Simulation summary

formula & space group & case & functional & remark & result \\
\hline
TaMoRu2Ni2Si6 & #8 & +1% uniaxial deformation along [001] & BEEF-vdW & - & N(E) within ~0.4 eV of E$_{F}$ 0.443 states/eV per atom; energy difference ΔE with respect to the unstrained lattice 0.482 meV atom⁻¹; uniaxial stress σ (positive in tension) 0.993 GPa \\
CrPd$_{4}$Au$_{3}$ & I4/mmm, #139 & spin-polarized, FM & r2SCAN & - & N(E) within ~0.4 eV of E$_{F}$ 0.662 states/eV per atom; spin polarisation of the electronic states near the Fermi level 42.13 %; maximum atom-resolved spin moment 3.491 μB \\
MoW$_{5}$Ir$_{4}$Ni$_{2}$ & Cm, #8 & under biaxial strain of +2.4% in the (001) plane, other dimensions fixed & HSE06 & - & N(E) within ~0.4 eV of E$_{F}$ 0.588 states/eV per atom \\
TaRe$_{3}$S$_{5}$Te$_{3}$ & Pm, #6 & - & optB86b-vdW & - & N(E) within ~0.4 eV of E$_{F}$ 0.285 states/eV per atom \\
MnFeCd & Pnma & on the lattice of MnFeGa & r2SCAN & - & N(E) within ~0.4 eV of E$_{F}$ 0.660 states/eV per atom; spin polarisation of the electronic states near the Fermi level -47.48 %; maximum atom-resolved spin moment 3.653 μB \\
Ru$_{4}$Rh$_{2}$NiAl$_{7}$ & C2/m, #12 & pressurized to 9 GPa & PBEsol & - & N(E) within ~0.4 eV of E$_{F}$ 0.314 states/eV per atom \\
Cu$_{6}$MoO$_{8}$ & Pm$\bar{3}$, #200 & uniaxially strained by -2.4% along [110] & PBEsol & - & N(E) within ~0.4 eV of E$_{F}$ 0.719 states/eV per atom; energy difference ΔE with respect to the unstrained lattice 0.789 meV atom⁻¹; uniaxial stress σ (positive in tension) -0.902 GPa \\
WTa2Al8 & C2/m & -2% uniaxial strain along [001] & AM05 & - & N(E) within ~0.4 eV of E$_{F}$ 0.393 states/eV per atom \\
Bi2Ir2O7 & Fd-3m & - & r2SCAN & - & N(E) within ~0.4 eV of E$_{F}$ 0.341 states/eV per atom \\
Sn$_{2}$In$_{2}$Te$_{5}$ & P3m1, #156 & P3m1 configuration, 36% heteroatomic pairs & HSE06 & - & N(E) within ~0.4 eV of E$_{F}$ 0.220 states/eV per atom \\
Lu$_{6}$O$_{3}$N$_{2}$ & C2/m, #12 & (100) biaxial strain, ε = +0.75% & HSE12 & - & N(E) within ~0.4 eV of E$_{F}$ 0.272 states/eV per atom \\
Rh$_{4}$Co$_{4}$Hg$_{4}$Al$_{3}$Ga & P$\bar{4}$3m, #215 & pressurized to 3 GPa & PBEsol & doubtful: the average over energy may be far from the value at the Fermi level itself, and can even change the other way & N(E) within ~0.4 eV of E$_{F}$ 0.857 states/eV per atom \\
V$_{4}$Co$_{4}$Zn$_{3}$Cu & I4mm, #107 & keeping the V$_{4}$Ru$_{4}$Zn$_{3}$Cu lattice & PBEsol & - & N(E) within ~0.4 eV of E$_{F}$ 0.726 states/eV per atom; spin polarisation of the electronic states near the Fermi level -1.25 %; maximum atom-resolved spin moment 0.334 μB \\
TaMnSe$_{5}$ & P2$_{1}$/m, #11 & spin-paired calculation & vdW-DF-cx & - & N(E) within ~0.4 eV of E$_{F}$ 0.509 states/eV per atom \\
MnCu$_{14}$Al & P4/mmm, #123 & - & r2SCAN & - & N(E) within ~0.4 eV of E$_{F}$ 0.301 states/eV per atom; spin polarisation of the electronic states near the Fermi level -9.01 %; Voigt–Reuss–Hill shear modulus 57.39 GPa; Young's modulus (Voigt–Reuss–Hill average) 153.0 GPa; single-crystal elastic constant C11 253.1 GPa; single-crystal elastic constant C12 70.78 GPa \\
Ba3Mg6Pt3Ag2Au & Fmm2 & -3% biaxial strain in the (010) plane & HSE12s & doubtful: the average over energy may be far from the value at the Fermi level itself, and can even change the other way & N(E) within ~0.4 eV of E$_{F}$ 0.385 states/eV per atom \\
BaGa6 & Cmcm & - & PBEsol & - & N(E) within ~0.4 eV of E$_{F}$ 0.335 states/eV per atom \\
Nb$_{17}$O$_{47}$ & P2/m, #10 & - & r2SCAN & - & N(E) within ~0.4 eV of E$_{F}$ 0.521 states/eV per atom \\
Nb$_{2}$Mo$_{3}$Se$_{10}$ & Cm, #8 & pressurized to 3 GPa & BEEF-vdW & doubtful: the average over energy may be far from the value at the Fermi level itself, and can even change the other way & N(E) within ~0.4 eV of E$_{F}$ 0.298 states/eV per atom \\
HfZrTi$_{2}$Pd$_{4}$Cu$_{4}$Ga$_{4}$ & I$\bar{4}$2m, #121 & - & LDA & - & N(E) within ~0.4 eV of E$_{F}$ 0.435 states/eV per atom \\
Cu$_{2}$Al$_{9}$ & P2$_{1}$/c, #14 & strained +4.5% in shear between [010] and [100] & AM05 & - & N(E) within ~0.4 eV of E$_{F}$ 0.343 states/eV per atom \\
NbRu$_{3}$O$_{8}$ & C2/m, #12 & pressurized to 5 GPa & LDA & - & N(E) within ~0.4 eV of E$_{F}$ 0.699 states/eV per atom \\
CoAu7 & I4/mmm & - & HSE12s & - & N(E) within ~0.4 eV of E$_{F}$ 0.233 states/eV per atom; maximum atom-resolved spin moment 2.096 μB \\
TaSe$_{5}$ & Cmcm, #63 & - & mBEEF & - & N(E) within ~0.4 eV of E$_{F}$ 0.316 states/eV per atom \\